Computed values

* clean Mo(110) surface, surface Mo atom (bonded to 10 Mo, and to W and Cl of the adsorbate; level with the adsorbate-free surface's top heavy atom; one of 3 alike) beside the adsorbed product of the step WCl4* → WCl3* + Cl* (earlier: WCl5 dissociates at its bond to Cl), θ = 0.89 nm⁻²: r2SCAN+rVV10 (remark: the product may have lower forms) Mo-Mo bond length (min) 2.67 Å, largest bond length d(Mo–Mo) 3.20 Å, Mo–W bond length to the adsorbate 2.50 Å, Mo–Cl bond length to the adsorbate 2.75 Å
* free-standing (100) slab of tetragonal (P42/nmc) HfO<sub>2</sub> with 8 cation layers, indexed to lattice parameters 3.6, 3.6 and 5.2 Å, peroxo groups on both faces, from 1 added O per 37 Å² cell on each: r2SCAN+rVV10 (remark: not checked against measurements; it may have no barrier to the lower form; only metastable) E<sub>surf</sub> (mean of both faces, relative to the crystal and free O2 at 0 K) 1.95 J/m², energy with respect to the bulk monoclinic (P21/c) phase and isolated O<sub>2</sub> at 0 K 686.6 meV per cation, E<sub>rel</sub> with respect to the lowest minimum located for this film 87 meV per cation, magnitude of the vacuum-level step across the film 0.00 eV
* bare TiN(100) surface, F atom (in C2F3O2; bonded to C; one of 3 alike) of reacted CF3COOH (split into C2F3O2 (on Ti) and H (on N)), θ = 0.86 nm⁻²: r2SCAN+rVV10 (remark: other products may be lower) length of the F–C bond 1.33 Å, height above the topmost non-hydrogen atom of the adsorbate-free surface 4.7 Å
* PbNb3S6 (space group P63/mcm), r2SCAN structure: r2SCAN + Boltzmann transport with a constant mean free path (remark: this method missed its lab check; so anisotropic that a polycrystal's value can lie far from the mean; numerically unsure, as it hardly conducts in one direction) effective carrier density derived from the magnitude of the averaged Hall coefficient at 295 K 0.562 ×10²² cm⁻³
* amorphous indium gallium zinc oxide with an atomic ratio of In:Ga:Zn = 2:1:3, In atom (with a share of the trapped electrons; neighbours O at 2.05, 2.27, 2.29 and 2.58 Å; nearest metal Zn at 2.59 Å; 4.78 Å from the defect) at an O vacancy holding one H (charge -1; as H on metal; the missing O was bonded to 2 In and 2 Zn; nearest metals Zn at 1.9 Å, In at 1.9 Å, Zn at 2.3 Å, In at 2.6 Å and Zn at 3.7 Å): HSE06 ΔSCF on r2SCAN geometries (remark: not checked against measurements; a learned potential made the glass; it may ionize in a larger cell; metals trap two of the electrons, and in HSE06 such forms are almost never as stable as charge +1; without the cell's charged background, about 0.2 eV higher per unit of positive charge) ΔE<sub>B</sub>(In 3d) with respect to the pristine-film In average -0.52 eV
* bare bixbyite Sc2O3(111), reaction Sc(HCOO)3* + 3 H* (on O) → Sc vacancy holding 3 H + Sc(HCOO)3(g) at a top Sc atom (originally bonded to 5 O), 1.67 nm² cell: ωB97M-V//r2SCAN+rVV10 (remark: not checked against measurements; a state may be metastable; the last uptake includes an O atom's return to its site) E<sub>des</sub> of the etch product 5.16 eV
* dissociative electron attachment to gas-phase NClBr yielding Br⁻ and NCl: PBE0-D3(BJ)//ωB97X-D3(BJ) (remark: not checked against measurements) thermodynamic threshold (T = 0 K) -1.77 eV
* amorphous InGaZnO<sub>4</sub> generated with a cooling rate of 270 K/ps, O atom (neighbours Ga at 1.80 Å (which has 4 O), Ga at 1.86 Å (4 O), In at 2.38 Å (6 O)), quenched structure 1, no defects, broadening of 1 eV, energy axis shifted so the ZnO peak matches experiment: r2SCAN with half a core hole (remark: such values missed their lab check; a learned potential made the glass) leading-edge position of the O K-edge XAS at σ<sub>abs</sub> = 0.25 Mb 532.58 eV, centroid energy of the O K-edge absorption spectrum between 528 and 548 eV 538.88 eV, O K-edge NEXAFS peak position (1st of 3) 534.9 eV, photon energy of O K-edge absorption peak 2 of 3 539.0 eV, photon energy at the 3rd of 3 O K-edge absorption maxima 542.1 eV
* a-InZnO (In:Zn = 5:1), O atom (bonded to 4 In; to 3 In without the defect; 3.77 Å from the defect) at interstitial H (charge -1; as a hydroxyl; nearest metals In at 2.5 Å, In at 2.6 Å, In at 2.6 Å, In at 2.7 Å and In at 3.0 Å): LAK on r2SCAN geometries (remark: such values missed their lab check; a learned potential made the glass; it may ionize in a larger cell; metals trap two of the electrons, and in HSE06 such forms are almost never as stable as charge +1; includes a lasting rearrangement of the glass) ¹⁷O NMR quadrupolar coupling parameter C_Q 1.16 MHz
* 4H-SiC (space group P63mc), interstitial W: HSE06 (remark: a lower state may be missing; spin-orbit coupling matters here, and is left out; less sure for a partly filled d or f shell; a charge may not be stable; the host's gap may be too narrow; this method missed its lab check) transition level (4+/3+) above E<sub>v</sub> 0.17 eV, transition level (4+/3+) below E<sub>c</sub> 2.97 eV
* dissociative electron attachment to gas-phase CH<sub>2</sub>F yielding H⁻ and CHF: PBE0-D3(BJ)//ωB97X-D3(BJ) (remark: not checked against measurements) thermodynamic threshold (T = 0 K) 3.66 eV
* bixbyite In<sub>2</sub>O<sub>3</sub>, substitutional vanadium on the indium site, In(C2) site, q = +2, without phonon-carrier scattering, n<sub>def</sub> = 1e20 cm⁻³: HSE06 (partly with r2SCAN force constants) + T-matrix and Boltzmann transport (remark: the same calculation in r2SCAN missed its lab check on dopants that give free carriers; the defect's scattering is probably a little low) mean phonon scattering rate at 0.5 THz due solely to defect-induced IFC changes 0.066 ns⁻¹, mean phonon scattering rate at 1 THz due solely to defect-induced IFC changes 1.0 ns⁻¹, mean phonon scattering rate at 1.5 THz due solely to defect-induced IFC changes 5.5 ns⁻¹, mean phonon scattering rate at 2 THz due solely to defect-induced IFC changes 22 ns⁻¹, mean phonon scattering rate at 3 THz due solely to defect-induced IFC changes 130 ns⁻¹, mean phonon scattering rate at 4 THz due solely to defect-induced IFC changes 120 ns⁻¹